Relaxed structures from a DFT study of NaCl (Fm-3m); in shear on (110) along [1-10]

They can include metastable forms, forms that only their symmetry keeps from distorting, and reference structures, such as a clean host or a free molecule. Many lattices were held, and may come from another functional.

The crystal (NaCl), relaxed in r2SCAN with its shear strain held at 1.4% and its other strains free:
{"group": "C2/m", "cell": {"a": 5.56, "b": 5.597, "c": 3.959, "beta": 134.59}, "sites": [["Cl", "2b", 0, 0.5, 0], ["Na", "2a", 0, 0, 0]]}

The crystal (NaCl), relaxed in r2SCAN with its shear strain held at 3.5% and its other strains free:
{"group": "C2/m", "cell": {"a": 5.51, "b": 5.595, "c": 3.962, "beta": 133.94}, "sites": [["Cl", "2b", 0, 0.5, 0], ["Na", "2a", 0, 0, 0]]}

The crystal (NaCl), relaxed in r2SCAN with its shear strain held at 7% and its other strains free:
{"group": "C2/m", "cell": {"a": 5.436, "b": 5.59, "c": 3.967, "beta": 132.75}, "sites": [["Cl", "2b", 0, 0.5, 0], ["Na", "2a", 0, 0, 0]]}

The crystal (NaCl), relaxed in r2SCAN with its shear strain held at 10.5% and its other strains free:
{"group": "C2/m", "cell": {"a": 5.381, "b": 5.581, "c": 3.982, "beta": 131.51}, "sites": [["Cl", "2b", 0, 0.5, 0], ["Na", "2a", 0, 0, 0]]}

The crystal (NaCl), relaxed in r2SCAN with its shear strain held at 14% and its other strains free:
{"group": "C2/m", "cell": {"a": 5.34, "b": 5.571, "c": 3.99, "beta": 130.05}, "sites": [["Cl", "2b", 0, 0.5, 0], ["Na", "2a", 0, 0, 0]]}

The crystal (NaCl), relaxed in r2SCAN with its shear strain held at 17.5% and its other strains free:
{"group": "C2/m", "cell": {"a": 5.312, "b": 5.56, "c": 4.007, "beta": 128.61}, "sites": [["Cl", "2b", 0, 0.5, 0], ["Na", "2a", 0, 0, 0]]}

The crystal (NaCl), relaxed in r2SCAN with its shear strain held at 15.75% and its other strains free:
{"group": "C2/m", "cell": {"a": 5.324, "b": 5.566, "c": 3.998, "beta": 129.34}, "sites": [["Cl", "2b", 0, 0.5, 0], ["Na", "2a", 0, 0, 0]]}

The crystal (NaCl), relaxed in r2SCAN with its shear strain held at 14.87% and its other strains free:
{"group": "C2/m", "cell": {"a": 5.331, "b": 5.569, "c": 3.996, "beta": 129.73}, "sites": [["Cl", "2b", 0, 0.5, 0], ["Na", "2a", 0, 0, 0]]}

The crystal (NaCl), relaxed in r2SCAN with its shear strain held at 16.63% and its other strains free:
{"group": "C2/m", "cell": {"a": 5.317, "b": 5.564, "c": 4.004, "beta": 128.99}, "sites": [["Cl", "2b", 0, 0.5, 0], ["Na", "2a", 0, 0, 0]]}

The crystal (NaCl), relaxed in r2SCAN with its shear strain held at 19.25% and its other strains free:
{"group": "C2/m", "cell": {"a": 5.302, "b": 5.553, "c": 4.014, "beta": 127.84}, "sites": [["Cl", "2b", 0, 0.5, 0], ["Na", "2a", 0, 0, 0]]}

The crystal (NaCl), relaxed in r2SCAN with its shear strain held at 18.37% and its other strains free:
{"group": "C2/m", "cell": {"a": 5.306, "b": 5.557, "c": 4.01, "beta": 128.22}, "sites": [["Cl", "2b", 0, 0.5, 0], ["Na", "2a", 0, 0, 0]]}

The crystal (NaCl), relaxed in r2SCAN with its shear strain held at 20.12% and its other strains free:
{"group": "C2/m", "cell": {"a": 5.298, "b": 5.549, "c": 4.018, "beta": 127.45}, "sites": [["Cl", "2b", 0, 0.5, 0], ["Na", "2a", 0, 0, 0]]}

The crystal (NaCl), relaxed in r2SCAN with its shear strain held at 24.5% and its other strains free:
{"group": "C2/m", "cell": {"a": 5.284, "b": 5.53, "c": 4.045, "beta": 125.6}, "sites": [["Cl", "2b", 0, 0.5, 0], ["Na", "2a", 0, 0, 0]]}

The crystal (NaCl), relaxed in r2SCAN with its shear strain held at 28% and its other strains free:
{"group": "C2/m", "cell": {"a": 5.281, "b": 5.514, "c": 4.058, "beta": 123.95}, "sites": [["Cl", "2b", 0, 0.5, 0], ["Na", "2a", 0, 0, 0]]}

The crystal (NaCl), relaxed in r2SCAN with its shear strain held at 21% and its other strains free:
{"group": "C2/m", "cell": {"a": 5.294, "b": 5.543, "c": 4.025, "beta": 127.11}, "sites": [["Cl", "2b", 0, 0.5, 0], ["Na", "2a", 0, 0, 0]]}

The crystal (NaCl), relaxed in r2SCAN with its shear strain held at 22.44% and its other strains free:
{"group": "C2/m", "cell": {"a": 5.289, "b": 5.538, "c": 4.032, "beta": 126.47}, "sites": [["Cl", "2b", 0, 0.5, 0], ["Na", "2a", 0, 0, 0]]}

The crystal (NaCl), relaxed in PBEsol with its shear strain held at 1.4% and its other strains free:
{"group": "Fmmm", "cell": {"a": 5.571, "b": 5.61, "c": 5.65}, "sites": [["Cl", "4b", 0, 0, 0.5], ["Na", "4a", 0, 0, 0]]}

The crystal (NaCl), relaxed in PBEsol with its shear strain held at 3.5% and its other strains free:
{"group": "C2/m", "cell": {"a": 5.52, "b": 5.609, "c": 3.968, "beta": 133.93}, "sites": [["Cl", "2b", 0, 0.5, 0], ["Na", "2a", 0, 0, 0]]}

The crystal (NaCl), relaxed in PBEsol with its shear strain held at 7% and its other strains free:
{"group": "C2/m", "cell": {"a": 5.449, "b": 5.604, "c": 3.976, "beta": 132.75}, "sites": [["Cl", "2b", 0, 0.5, 0], ["Na", "2a", 0, 0, 0]]}

The crystal (NaCl), relaxed in PBEsol with its shear strain held at 10.5% and its other strains free:
{"group": "C2/m", "cell": {"a": 5.393, "b": 5.595, "c": 3.986, "beta": 131.45}, "sites": [["Cl", "2b", 0, 0.5, 0], ["Na", "2a", 0, 0, 0]]}

The crystal (NaCl), relaxed in PBEsol with its shear strain held at 14% and its other strains free:
{"group": "C2/m", "cell": {"a": 5.352, "b": 5.581, "c": 3.999, "beta": 130.04}, "sites": [["Cl", "2b", 0, 0.5, 0], ["Na", "2a", 0, 0, 0]]}

The crystal (NaCl), relaxed in PBEsol with its shear strain held at 17.5% and its other strains free:
{"group": "C2/m", "cell": {"a": 5.323, "b": 5.569, "c": 4.014, "beta": 128.59}, "sites": [["Cl", "2b", 0, 0.5, 0], ["Na", "2a", 0, 0, 0]]}

The crystal (NaCl), relaxed in PBEsol with its shear strain held at 19.25% and its other strains free:
{"group": "C2/m", "cell": {"a": 5.313, "b": 5.561, "c": 4.022, "beta": 127.83}, "sites": [["Cl", "2b", 0, 0.5, 0], ["Na", "2a", 0, 0, 0]]}

The crystal (NaCl), relaxed in PBEsol with its shear strain held at 18.37% and its other strains free:
{"group": "C2/m", "cell": {"a": 5.318, "b": 5.565, "c": 4.018, "beta": 128.21}, "sites": [["Cl", "2b", 0, 0.5, 0], ["Na", "2a", 0, 0, 0]]}

The crystal (NaCl), relaxed in PBEsol with its shear strain held at 20.12% and its other strains free:
{"group": "C2/m", "cell": {"a": 5.309, "b": 5.557, "c": 4.027, "beta": 127.45}, "sites": [["Cl", "2b", 0, 0.5, 0], ["Na", "2a", 0, 0, 0]]}

The crystal (NaCl), relaxed in PBEsol with its shear strain held at 24.5% and its other strains free:
{"group": "C2/m", "cell": {"a": 5.296, "b": 5.537, "c": 4.051, "beta": 125.55}, "sites": [["Cl", "2b", 0, 0.5, 0], ["Na", "2a", 0, 0, 0]]}

The crystal (NaCl), relaxed in PBEsol with its shear strain held at 28% and its other strains free:
{"group": "C2/m", "cell": {"a": 5.293, "b": 5.52, "c": 4.072, "beta": 124.02}, "sites": [["Cl", "2b", 0, 0.5, 0], ["Na", "2a", 0, 0, 0]]}

The crystal (NaCl), relaxed in PBEsol with its shear strain held at 21% and its other strains free:
{"group": "C2/m", "cell": {"a": 5.305, "b": 5.552, "c": 4.032, "beta": 127.08}, "sites": [["Cl", "2b", 0, 0.5, 0], ["Na", "2a", 0, 0, 0]]}

The crystal (NaCl), relaxed in RPBE with its shear strain held at 1.4% and its other strains free:
{"group": "Fmmm", "cell": {"a": 5.808, "b": 5.849, "c": 5.89}, "sites": [["Cl", "4b", 0, 0, 0.5], ["Na", "4a", 0, 0, 0]]}

The crystal (NaCl), relaxed in RPBE with its shear strain held at 3.5% and its other strains free:
{"group": "C2/m", "cell": {"a": 5.753, "b": 5.849, "c": 4.138, "beta": 133.96}, "sites": [["Cl", "2b", 0, 0.5, 0], ["Na", "2a", 0, 0, 0]]}

The crystal (NaCl), relaxed in RPBE with its shear strain held at 7% and its other strains free:
{"group": "C2/m", "cell": {"a": 5.68, "b": 5.84, "c": 4.153, "beta": 132.86}, "sites": [["Cl", "2b", 0, 0.5, 0], ["Na", "2a", 0, 0, 0]]}

The crystal (NaCl), relaxed in RPBE with its shear strain held at 10.5% and its other strains free:
{"group": "C2/m", "cell": {"a": 5.621, "b": 5.824, "c": 4.174, "beta": 131.71}, "sites": [["Cl", "2b", 0, 0.5, 0], ["Na", "2a", 0, 0, 0]]}

The crystal (NaCl), relaxed in RPBE with its shear strain held at 14% and its other strains free:
{"group": "C2/m", "cell": {"a": 5.58, "b": 5.802, "c": 4.204, "beta": 130.52}, "sites": [["Cl", "2b", 0, 0.5, 0], ["Na", "2a", 0, 0, 0]]}

The crystal (NaCl), relaxed in RPBE with its shear strain held at 17.5% and its other strains free:
{"group": "C2/m", "cell": {"a": 5.548, "b": 5.78, "c": 4.239, "beta": 129.31}, "sites": [["Cl", "2b", 0, 0.5, 0], ["Na", "2a", 0, 0, 0]]}

The crystal (NaCl), relaxed in RPBE with its shear strain held at 15.75% and its other strains free:
{"group": "C2/m", "cell": {"a": 5.56, "b": 5.794, "c": 4.22, "beta": 129.92}, "sites": [["Cl", "2b", 0, 0.5, 0], ["Na", "2a", 0, 0, 0]]}

The crystal (NaCl), relaxed in RPBE with its shear strain held at 14.87% and its other strains free:
{"group": "C2/m", "cell": {"a": 5.569, "b": 5.799, "c": 4.211, "beta": 130.22}, "sites": [["Cl", "2b", 0, 0.5, 0], ["Na", "2a", 0, 0, 0]]}

The crystal (NaCl), relaxed in RPBE with its shear strain held at 16.63% and its other strains free:
{"group": "C2/m", "cell": {"a": 5.553, "b": 5.789, "c": 4.228, "beta": 129.61}, "sites": [["Cl", "2b", 0, 0.5, 0], ["Na", "2a", 0, 0, 0]]}

The crystal (NaCl), relaxed in RPBE with its shear strain held at 19.25% and its other strains free:
{"group": "C2/m", "cell": {"a": 5.535, "b": 5.772, "c": 4.257, "beta": 128.71}, "sites": [["Cl", "2b", 0, 0.5, 0], ["Na", "2a", 0, 0, 0]]}

The crystal (NaCl), relaxed in RPBE with its shear strain held at 18.37% and its other strains free:
{"group": "C2/m", "cell": {"a": 5.54, "b": 5.778, "c": 4.247, "beta": 129.01}, "sites": [["Cl", "2b", 0, 0.5, 0], ["Na", "2a", 0, 0, 0]]}

The crystal (NaCl), relaxed in RPBE with its shear strain held at 20.12% and its other strains free:
{"group": "C2/m", "cell": {"a": 5.53, "b": 5.768, "c": 4.267, "beta": 128.4}, "sites": [["Cl", "2b", 0, 0.5, 0], ["Na", "2a", 0, 0, 0]]}

The crystal (NaCl), relaxed in RPBE with its shear strain held at 24.5% and its other strains free:
{"group": "C2/m", "cell": {"a": 5.513, "b": 5.737, "c": 4.325, "beta": 126.92}, "sites": [["Cl", "2b", 0, 0.5, 0], ["Na", "2a", 0, 0, 0]]}

The crystal (NaCl), relaxed in RPBE with its shear strain held at 21% and its other strains free:
{"group": "C2/m", "cell": {"a": 5.526, "b": 5.762, "c": 4.28, "beta": 128.12}, "sites": [["Cl", "2b", 0, 0.5, 0], ["Na", "2a", 0, 0, 0]]}

The crystal (NaCl), relaxed in RPBE with its shear strain held at 28% and its other strains free:
{"group": "C2/m", "cell": {"a": 5.507, "b": 5.718, "c": 4.375, "beta": 125.75}, "sites": [["Cl", "2b", 0, 0.5, 0], ["Na", "2a", 0, 0, 0]]}
